Within DFT-PBEsol, GaAlZn₄Ba₂Ge₂ (space group Amm2) is found to have a compression modulus of 59 GPa.

Within DFT-PBEsol, TlMg₃N (space group Pm-3m) is found to have a compression modulus of 74 GPa.

MgCa₂Te₃ (space group P-3m1) was studied in vdW-DF3-opt2, where its compression modulus equals 43 GPa.

Within DFT-PBEsol, AlGaMgSe₂Te₂ (space group P1) is found to have a compression modulus of 31 GPa.

GaZn₂LaGe (space group Imm2) was studied in PET-MAD-S 1.6 (machine-learned potential), where its compression modulus equals 72 GPa.

CdMgBe₂Se₄ (space group I-4) was studied in PET-OMat-S (machine-learned potential), where its compression modulus equals 57 GPa.

Within DFT-PBEsol, Pb₂Zn₂SeS₃ (space group Pm) is found to have a compression modulus of 50 GPa.

Ir₂TiCa (space group P4/mmm) was studied in MACE-MPA-0 (machine-learned potential), where its compression modulus equals 142 GPa.